Measurements on Fe (Im-3m) find a shear modulus of 82 GPa (α, 293 K), a Young's modulus of 200 GPa (bcc, 298 K) and a C11 of 237 GPa (α, bcc, single crystal, 298 K). Within GGA-PBEsol, bcc Fe is found to have a density of states within about 0.2 eV of the Fermi level of 0.942 states/eV per atom, a mean Fermi velocity of 4.119 10⁵ m/s, a spin polarisation near the Fermi level of 46.63 %, a shear modulus (Hill average) of 100.3 GPa, a Young's modulus (Hill average) of 260.1 GPa and an elastic constant C11 of 307.5 GPa. dhcp Al (biaxial ε∥ = +2%, (0001) plane) was studied in r²SCAN, where its density of states within about 0.2 eV of the Fermi level equals 0.378 states/eV per atom, its mean Fermi velocity equals 13.57 10⁵ m/s, its energy relative to the unstrained cell equals 6.955 meV/atom and its mean in-plane stress, positive in tension equals 2.986 GPa. Within GGA-PBE, antiperovskite ZnCNi3 (biaxial ε∥ = +3%, (001) plane) is found to have a density of states within about 0.2 eV of the Fermi level of 0.831 states/eV per atom and an energy relative to the unstrained cell of 20.02 meV/atom. Within GGA-PBE, trigonal GeMoCSn (P3m1) is found to have a density of states within about 0.2 eV of the Fermi level of 0.364 states/eV per atom and a mean Fermi velocity of 3.953 10⁵ m/s. Within r²SCAN, cubic HfTaW4 (F-43m) is found to have a density of states within about 0.2 eV of the Fermi level of 0.417 states/eV per atom. tetragonal CuSiSb2 (P4/mmm) was studied in WC (remark: doubtful), where its density of states within about 0.2 eV of the Fermi level equals 0.485 states/eV per atom and its mean Fermi velocity equals 10.04 10⁵ m/s. Within GGA-PBEsol, monoclinic ZrTi3Si3Ge (Pm) (biaxial ε∥ = -1.5%, (001) plane) is found to have a density of states within about 0.2 eV of the Fermi level of 0.366 states/eV per atom, an energy relative to the unstrained cell of 5.820 meV/atom and a mean in-plane stress, positive in tension of -4.117 GPa. Within PW91, rhombohedral TiMo4 (R-3m) (at 6 gigapascals) is found to have a density of states within about 0.2 eV of the Fermi level of 0.889 states/eV per atom.